Calculated properties

With r2SCAN, we obtain for V4Ru5Ge (space group P4/mmm) a mean field temperature of 447 K and a Curie Weiss temperature of 445 K.
With r2SCAN, we obtain for Sr5La (space group Amm2) a density of 3.02 g/cm³.
With r2SCAN+rVV10, we obtain for Na2CdPaSe4 (space group P2/m) an electron mass (at 9° from the normal to the bc plane) of 14 m_e, an electron mass (along b) of 29 m_e and an electron mass (at 9° from c) of 38 m_e.
Calculations on MnFe2Cl8 (space group C2/m) with r2SCAN+U+rVV10 yield an electron mass (along c) of 5.6 m_e.
Calculations on SrNi2In (space group P63/mmc) with r2SCAN yield a formation energy of -0.2 eV per atom.
With r2SCAN, we obtain for Sc3Pd2Pt (space group P4/mmm) a formation energy of -1.0 eV per atom.
Calculations on Tl3Zn2CrF9 (space group C2/m) with r2SCAN+U shifted to the HSE06 gap yield an onset of direct absorption at 1 per μm of 3.05 eV, a theoretical onset above band gap of 0.19 eV, an onset of direct absorption at 10 per μm of 5.90 eV, a direct absorption at 589 nm of 0.00 per μm and an efficiency of an ideal solar cell 0.5 μm thick by direct absorption of 3.1 %.
Calculations on V2RhPt9 (space group P4/mmm) with r2SCAN yield a mean Bader basin volume (V) of 9.1 Å³, a mean Bader basin volume (Rh) of 13.7 Å³ and a mean Bader basin volume (Pt) of 16.2 Å³.